Computed values

| formula | space group | method | ωp [eV] | vF,rms [×10⁵ m/s] | ρλ [×10⁻¹⁶ Ω m²] | plasma frequency along the direction where it is lowest [eV] | maximum plasma frequency [eV] | ρ × λ (best axis) [×10⁻¹⁶ Ω m²] |
|---|---|---|---|---|---|---|---|---|
| Rh9Ir2Cu | P4/mmm | r²SCAN | 5.64 | 3.87 | 6.70 | 4.00 | 6.30 | 5.68 |
| Y2PtSi3 | P6/mmm | r²SCAN | 3.40 | 4.91 | 21.8 | 3.27 | 3.65 | 18.8 |